With HSE06+SOC, we obtain for the interface of InAsSb (68.75% Sb) with InAsSb (56.25% Sb) grown on InAs0.4375Sb0.5625(001) (remark: a layer has next to no gap) a valence band offset Ev(InAs0.3125Sb0.6875) − Ev(InAs0.4375Sb0.5625) of 0.111 eV and a calculated Eg(InAs0.4375Sb0.5625) of 0.0143 eV.
Calculations on a Cu (111) (Fm-3m) contact on ZrSe3 (001) (P21/m) with r²SCAN+rVV10 with HSE06 band edges (remark: this method failed a lab check: a barrier's change between two metals on one substrate) yield an n-SBH of 0.117 eV and a p-SBH of 0.830 eV.